Computed values

## As$_{26}$CsLa$_{27}$ (110) surface (space group Pm$\bar{3}$m)
r²SCAN+rVV10 results
surface energy per unit area: 0.80 J m⁻²

## CNTaZn (01$\bar{1}$2) surface (space group P3m1)
r2SCAN results
surface energy per unit area: 1.32 J m⁻²